DFT results

1. MoNbW4 in P3m1, No. 156: PET-OMat-S (machine-learned potential) elastic constant C44 126.4 GPa, Poisson's ratio (Voigt–Reuss–Hill average) 0.314, longitudinal sound speed in the polycrystalline material 5.182 km/s, polycrystalline transverse sound velocity 2.698 km/s, Debye temperature from elastic constants 353.8 K
2. Hg2SeTe3Zn2 in P-4m2, No. 115: Stillinger-Weber (force field) elastic constant C44 23.80 GPa, Poisson's ratio (Voigt–Reuss–Hill average) 0.341, longitudinal sound speed in the polycrystalline material 3.251 km/s, polycrystalline transverse sound velocity 1.598 km/s, Debye temperature from elastic constants 173.2 K
3. Cd3S4SeZn2 in R3m, No. 160: Stillinger-Weber (force field) elastic constant C44 31.51 GPa, Poisson's ratio (Voigt–Reuss–Hill average) 0.288, longitudinal sound speed in the polycrystalline material 5.028 km/s, polycrystalline transverse sound velocity 2.744 km/s, Debye temperature from elastic constants 319.9 K
4. Ag2PbTe4Zn in I-42m, No. 121: SevenNet-l3i5 (machine-learned potential) elastic constant C44 9.15 GPa, Poisson's ratio (Voigt–Reuss–Hill average) 0.396, longitudinal sound speed in the polycrystalline material 2.554 km/s, polycrystalline transverse sound velocity 1.059 km/s, Debye temperature from elastic constants 109.6 K
5. InGa2B2Sb5 in R3m: PET-OMAD-S (machine-learned potential) elastic constant C44 26.85 GPa, Poisson's ratio (Voigt–Reuss–Hill average) 0.289, Vickers hardness H_V from an empirical formula 4.324 GPa, longitudinal sound speed in the polycrystalline material 4.049 km/s, polycrystalline transverse sound velocity 2.204 km/s, Debye temperature from elastic constants 250.6 K
6. CuIr2Mo in P4/mmm, No. 123: PET-OMat-S (machine-learned potential) elastic constant C44 144.7 GPa, Poisson's ratio (Voigt–Reuss–Hill average) 0.290, longitudinal sound speed in the polycrystalline material 4.980 km/s, polycrystalline transverse sound velocity 2.710 km/s, Debye temperature from elastic constants 371.8 K
7. AgAlCuIr in F-43m, No. 216: LDA elastic constant C44 111.5 GPa, Poisson's ratio (Voigt–Reuss–Hill average) 0.417
8. Au2GaLaZn in I-4m2, No. 119: PET-OMat-S (machine-learned potential) (remark: doubtful: it relaxed to a cell whose proportions differ from the given one's by over 8%) elastic constant C44 25.91 GPa, Poisson's ratio (Voigt–Reuss–Hill average) 0.415, longitudinal sound speed in the polycrystalline material 3.164 km/s, polycrystalline transverse sound velocity 1.206 km/s, Debye temperature from elastic constants 146.4 K
9. HgRh2NiC in P4/mmm: MACE-MPA-0 (machine-learned potential) elastic constant C44 65.41 GPa, Poisson's ratio (Voigt–Reuss–Hill average) 0.349, longitudinal sound speed in the polycrystalline material 4.961 km/s, polycrystalline transverse sound velocity 2.390 km/s, Debye temperature from elastic constants 339.6 K
10. CdCuSi in F-43m, No. 216: GGA-PBEsol elastic constant C44 26.55 GPa, polarization-averaged intraband plasma energy 7.452 eV, direction-averaged ρλ 9.559 10⁻¹⁶ Ω m², Poisson's ratio (Voigt–Reuss–Hill average) 0.373, longitudinal sound speed in the polycrystalline material 4.348 km/s, polycrystalline transverse sound velocity 1.957 km/s
11. Be3CdSeTe3 in R3m: SevenNet-l3i5 (machine-learned potential) elastic constant C44 15.65 GPa, Poisson's ratio (Voigt–Reuss–Hill average) 0.324, longitudinal sound speed in the polycrystalline material 3.607 km/s, polycrystalline transverse sound velocity 1.842 km/s, Debye temperature from elastic constants 212.1 K
12. C3Nb4Ta2 in P3m1, No. 156: SevenNet-0 (machine-learned potential) elastic constant C44 44.87 GPa, Poisson's ratio (Voigt–Reuss–Hill average) 0.370, longitudinal sound speed in the polycrystalline material 5.597 km/s, polycrystalline transverse sound velocity 2.543 km/s, Debye temperature from elastic constants 352.3 K
13. Pb4PtS4Se in R-3m: GGA-PBEsol elastic constant C44 43.30 GPa, Poisson's ratio (Voigt–Reuss–Hill average) 0.405, longitudinal sound speed in the polycrystalline material 3.219 km/s, polycrystalline transverse sound velocity 1.285 km/s, Debye temperature from elastic constants 151.2 K
14. Ag2AuPt in P4mm, No. 99: MACE-MPA-0 (machine-learned potential) elastic constant C44 49.06 GPa, Poisson's ratio (Voigt–Reuss–Hill average) 0.361, longitudinal sound speed in the polycrystalline material 3.395 km/s, polycrystalline transverse sound velocity 1.585 km/s, Debye temperature from elastic constants 205.6 K
15. Ba2InSr in P4mm, No. 99: PET-OMAD-S (machine-learned potential) elastic constant C44 10.85 GPa, Poisson's ratio (Voigt–Reuss–Hill average) 0.222, longitudinal sound speed in the polycrystalline material 2.347 km/s, polycrystalline transverse sound velocity 1.402 km/s, Debye temperature from elastic constants 129.3 K
16. AlAsGa2Sb2 in P3m1, No. 156: PET-MAD-S 1.6 (machine-learned potential) elastic constant C44 29.21 GPa, Poisson's ratio (Voigt–Reuss–Hill average) 0.255, Vickers hardness H_V from an empirical formula 4.754 GPa, longitudinal sound speed in the polycrystalline material 4.396 km/s, polycrystalline transverse sound velocity 2.520 km/s, Debye temperature from elastic constants 277.6 K
17. Al3RhS6 in R-3, No. 148: PET-OMat-S (machine-learned potential) elastic constant C44 49.10 GPa, Poisson's ratio (Voigt–Reuss–Hill average) 0.249, longitudinal sound speed in the polycrystalline material 6.616 km/s, polycrystalline transverse sound velocity 3.827 km/s, Debye temperature from elastic constants 483.9 K
18. BaPRu in P4/nmm, No. 129: MACE-MPA-0 (machine-learned potential) elastic constant C44 2.66 GPa, Poisson's ratio (Voigt–Reuss–Hill average) 0.290
19. Sr4Te3 in R-3m: GGA-PBEsol elastic constant C44 15.23 GPa, Poisson's ratio (Voigt–Reuss–Hill average) 0.275, longitudinal sound speed in the polycrystalline material 3.254 km/s, polycrystalline transverse sound velocity 1.812 km/s, Debye temperature from elastic constants 176.4 K
20. As4Ca3Cu2Mg2 in P-3m1, No. 164: PET-OMat-S (machine-learned potential) elastic constant C44 36.95 GPa, Poisson's ratio (Voigt–Reuss–Hill average) 0.216, longitudinal sound speed in the polycrystalline material 5.134 km/s, polycrystalline transverse sound velocity 3.091 km/s, Debye temperature from elastic constants 364.9 K
21. Ga2SnS in I-42d: PET-MAD-S 1.6 (machine-learned potential) elastic constant C44 26.78 GPa, highest phonon frequency at q = 0 for the cell used in the calculation 241.6 cm⁻¹, Poisson's ratio (Voigt–Reuss–Hill average) 0.300, longitudinal sound speed in the polycrystalline material 3.977 km/s, polycrystalline transverse sound velocity 2.127 km/s, Debye temperature from elastic constants 241.2 K
22. ordered SnS0.2Te0.8 in R-3m, No. 166: GGA-PBEsol elastic constant C44 49.72 GPa, Poisson's ratio (Voigt–Reuss–Hill average) 0.255, longitudinal sound speed in the polycrystalline material 3.703 km/s, polycrystalline transverse sound velocity 2.124 km/s, Debye temperature from elastic constants 227.6 K
23. As4GeHg2Si in I-4, No. 82: PET-OMat-S (machine-learned potential) elastic constant C44 34.60 GPa, Poisson's ratio (Voigt–Reuss–Hill average) 0.291, longitudinal sound speed in the polycrystalline material 3.714 km/s, polycrystalline transverse sound velocity 2.017 km/s, Debye temperature from elastic constants 226.6 K
24. Cd4SSeTe2 in R3m, No. 160: PET-OMat-S (machine-learned potential) elastic constant C44 12.58 GPa, Poisson's ratio (Voigt–Reuss–Hill average) 0.337, longitudinal sound speed in the polycrystalline material 3.362 km/s, polycrystalline transverse sound velocity 1.666 km/s, Debye temperature from elastic constants 175.3 K
25. Ga2Rh in I4/mcm, No. 140: GGA-PBEsol elastic constant C44 61.11 GPa, Poisson's ratio (Voigt–Reuss–Hill average) 0.337
26. Ga2InN4Y in I-4, No. 82: PET-OMat-S (machine-learned potential) elastic constant C44 74.32 GPa, Poisson's ratio (Voigt–Reuss–Hill average) 0.327, longitudinal sound speed in the polycrystalline material 5.914 km/s, polycrystalline transverse sound velocity 2.996 km/s, Debye temperature from elastic constants 412.2 K
27. CdLaScZn in F-43m, No. 216: GGA-PBEsol elastic constant C44 31.77 GPa, Poisson's ratio (Voigt–Reuss–Hill average) 0.343, longitudinal sound speed in the polycrystalline material 3.776 km/s, polycrystalline transverse sound velocity 1.845 km/s, Debye temperature from elastic constants 214.9 K
28. CCaP2 in R-3m, No. 166: LDA elastic constant C44 -2.72 GPa
29. Ru4NiAu in P4/mmm: MACE-MPA-0 (machine-learned potential) elastic constant C44 86.36 GPa, Poisson's ratio (Voigt–Reuss–Hill average) 0.292, longitudinal sound speed in the polycrystalline material 4.955 km/s, polycrystalline transverse sound velocity 2.688 km/s, Debye temperature from elastic constants 368.8 K
30. Ag3Cu2La in P6/mmm, No. 191: SevenNet-l3i5 (machine-learned potential) elastic constant C44 29.05 GPa, Poisson's ratio (Voigt–Reuss–Hill average) 0.351, longitudinal sound speed in the polycrystalline material 3.750 km/s, polycrystalline transverse sound velocity 1.797 km/s, Debye temperature from elastic constants 223.1 K
31. Cu3Nb in I4/mmm, No. 139: PET-OMat-S (machine-learned potential) elastic constant C44 87.05 GPa, Poisson's ratio (Voigt–Reuss–Hill average) 0.372
32. K2NaVO8 in I-42m: MACE-MPA-0 (machine-learned potential) (remark: doubtful: it relaxed to a cell whose proportions differ from the given one's by over 8%) elastic constant C44 9.18 GPa, highest phonon frequency at q = 0 for the cell used in the calculation 887.9 cm⁻¹, energy relative to the composition-weighted average of K3VO8 and Na3VO8 in their I-42m forms 25.70 meV per atom, Poisson's ratio (Voigt–Reuss–Hill average) 0.391